First-principles data

formula; case; theory; remark; theoretical intrinsic coercivity from the steepest slope of the polarization-reversal path, forward [MV/cm]; ideal coercive field from the steepest point of the switching energy profile, backward [MV/cm]
Ce-doped polar orthorhombic Hf0.5Zr0.5O2 (Pca2₁) with Ce on 6.25% of cation sites; biaxially strained (+2%) (111) film, single Hf15Zr15Ce2O64 SQS, coherent polarization reversal, O-crossing path through Pbcm (cation planes traversed); GGA-PBEsol; "the same calculation in r2SCAN+rVV10 missed its lab check; real films switch at far lower fields"; 16.1; 16.3